Computed values

a-Si2N2O (NH2: 1.7 nm⁻², OH: 3.4 nm⁻², NH: 3.4 nm⁻²), (tert-butyl)phosphine adsorbed, A = 1.18 nm² per cell / HSE06-D3(BJ)//r2SCAN+rVV10 (remark: not checked against measurements; one patch of a glass that a learned potential made; the slab has a lower form) / ΔE_ads for the molecularly adsorbed state (negative = stable): -0.63 eV
gas-phase reaction Al(CH3)Cl2 → AlCl + CH3Cl / ωB97M(2)//PBE0-D3(BJ) (remark: not checked against measurements) / reaction enthalpy at 298 K: 285.8 kJ mol⁻¹
W(110) (clean surface), reaction MoCl5 → MoCl4* + Cl* at a full inhibitor layer of 1,3-dimethylimidazol-2-ylidene (bound by IMe → C5H7N2* + ½ H2; 3.4 per nm²), supercell area 1.48 nm², p_gas = 10 Pa / transition-state theory on r2SCAN+rVV10 (remark: not checked against measurements; an unconfirmed saddle; the inhibitors move aside, over an unknown barrier; the product can fall back, so it assumes a further step that takes 1 s; with estimated vibrations) / log10 of the site-normalized net reaction rate in s⁻¹ at 250 °C, with competing channels neglected: 1.8 / log10 of the site-normalized net reaction rate in s⁻¹ at 400 °C, with competing channels neglected: 1.6 / log10 of the site-normalized net reaction rate in s⁻¹ at 550 °C, with competing channels neglected: 1.5
Σ5 (210)[001] symmetric tilt grain boundary in diamond-cubic Si / HSE06 (remark: not checked against measurements) / W_sep (work of separation): 2.96 J/m2
zinc oxide (ZnO), Ta on the Zn site (Ta(Zn)), atoms exchanged with reservoirs of the pure elements / rev-vdW-DF2 with HSE06 band edges (remark: an unsure finite-size correction; not checked against measurements) / ΔHf (EF = E_VBM + Eg/2): -3.64 eV / equilibrium charge state for a mid-gap Fermi level: 3 e
amorphous Ga-Zn oxide (Ga:Zn = 1:1), Ga atom (bonded to 4 O; 3.24 Å from the defect) at an O vacancy (charge +2; the missing O was bonded to 1 Ga and 3 Zn; nearest metals Zn at 2.0 Å, Zn at 2.3 Å, Zn at 2.5 Å, Ga at 3.2 Å and Ga at 3.2 Å) / HSE06 on r2SCAN geometries (remark: such values missed their lab check; a learned potential made the glass; includes a lasting rearrangement of the glass) / ⁷¹Ga quadrupolar coupling constant C_Q: 18.6 MHz
wurtzite GaN in which Zn replaces 8.33% of the cations and O replaces 8.33% of the anions, zero pressure, one Ga44Zn4N44O4 SQS, single-domain state / PBEsol (remark: not checked against measurements) / elastic constant C11: 326 GPa / elastic constant C12: 126 GPa / elastic constant C13: 94 GPa / elastic constant C33: 362 GPa / elastic constant C44: 85 GPa
gaseous Te(tBu)⁺, triplet, cation of: (tert-butyl)tellurium / B2GP-PLYP-D3(BJ)//ωB97X-D3(BJ) (remark: the singlet is spin-contaminated, so the true gap is probably about twice this) / singlet–triplet electronic energy gap (ES − ET): 0.38 eV